ordered Zn<sub>2</sub>Ge<sub>0.75</sub>Si<sub>0.25</sub>O<sub>4</sub> [P2] | r²SCAN | D<sub>calc</sub>: 5.96 g/cm3 | energy relative to competing phases: 24 meV atom⁻¹ | cohesive energy E<sub>c</sub>: 4.48 eV atom⁻¹
PrNiBi<sub>2</sub> [P4/nmm] | r²SCAN | enthalpy of formation: -0.58 eV atom⁻¹